Simulation summary

At the DFT-PBEsol level, a Hg2MgSTe2(100) slab (Imm2, No. 44) (d_slab = 6.7 Å) shows a surface energy σ of 0.3 J m-2. According to DFT (r2SCAN), a neutral O interstitial in ZrMoN2 (P-6m2, No. 187) (32-atom simulation cell) has a mean density of states in a window of roughly ±0.4 eV centred on EF of 0.391 states/eV per atom. According to PBE+D3(BJ), Zn2CdGa2GeO8 (Cm, No. 8) (remark: doubtful: it includes the strain energy of another functional's geometry) has an alloy formation enthalpy from the Cm parent compounds Cd3Ga2GeO8 and Zn3Ga2GeO8 of 19.42 meV atom⁻¹. According to DFT-PBEsol, YSc3AlInN6 (Pmm2, No. 25) has a hole effective mass (harmonic mean over directions) of 0.441 m0. At the CHGNet 0.3.0+D3(BJ) (machine-learned potential) level, a sheet of SiSSe (P3m1) (4 layers) shows a cleaving energy of 0.4 J m-2. At the DFT-PBEsol level, a FeRu3(0001) slab (P63/mmc, No. 194) (d_slab = 8.3 Å) (remark: doubtful) shows a mean density of states in a window of roughly ±0.2 eV centred on EF of 1.315 states/eV per atom. At the DFT-PBEsol level, a neutral vacant Na site (3-fold site) in Na6GeSe (P-6m2, No. 187) (24-atom simulation cell) shows a mean density of states in a window of roughly ±0.4 eV centred on EF of 0.222 states/eV per atom. According to DFT-PBE, a neutral vacant C site (4-fold site) in Ga4C (R-3m, No. 166) (30-atom simulation cell) has a mean density of states in a window of roughly ±0.4 eV centred on EF of 0.268 states/eV per atom.